First-principles data

* NaLuTe2 [R-3m], (10-14) surface: r2SCAN+rVV10 surface energy σ 0.5 J m⁻²
* Zr3AsTe3 (100) surface [P21/m, No. 11]: DFT (r2SCAN) surface energy σ 0.3 J m⁻²
* Li2CuZn2 (01-15) surface [R-3m, No. 166]: DFT (r2SCAN) surface energy σ 1.0 J m⁻²
* NbF4 (niobium tetrafluoride) [I4/mmm, No. 139], (001)-oriented surface: DFT (r2SCAN) surface energy σ 0.1 J m⁻²